First-principles data

When Ba6N2BiAs (Fm-3m) is calculated with PET-MAD-S 1.6+D3(BJ) (machine-learned potential) (remark: doubtful: the cell and its end members may not have kept one structure), the energy of mixing from Ba3NBi and Ba3NAs in the Pm-3m structure is 5.906 meV/atom.